Computed values

PW6B95-D3(BJ)//ωB97X-D3(BJ) run on gas-phase proton-transfer reaction Hf(NH2)Cl3 + NH3 → Hf(NH2)2Cl2 + HCl (remark: the same calculation in ωB97M-V missed its lab check on activation energies; the saddle lies below the separated products) finished: Δ‡H at 298 K (singlet PES, referenced to separated reactants) = 78.5 kJ mol⁻¹